Simulation summary

formula & case & theory & remark & result \\
\hline
clean (110) surface of molybdenum & reaction MoF6 → MoF4* + F* + F* at a full inhibitor layer of butanal (bound by butanal → C4H7O* + ½ H2; 5.9 per nm²), A = 1.54 nm² per cell & r2SCAN+rVV10 & the inhibitors move aside, over an unknown barrier & q$_{Bader}$ of the reacting F atom at the transition state -0.73 e \\
a-Al$_{2}$O$_{3}$ surface covered with fluorine at 7.2 atoms/nm² & reaction Ru(tmm)(CO)3 → Ru(tmm)(CO)2* + CO (Ru(tmm)(CO)3 = tricarbonyl(trimethylenemethane)ruthenium) at a full inhibitor layer of aniline (bound by aniline → aniline*; 0.9 per nm²), A = 1.11 nm² per cell & r2SCAN+rVV10 & an unconfirmed saddle; one patch of a glass that a learned potential made; the slab has a lower form & q$_{Bader}$ of the reacting F atom at the transition state -0.90 e; q$_{Bader}$ of the reacting Ru atom at the transition state 0.88 e; q$_{Bader}$ of the reacting C atom at the transition state 1.15 e \\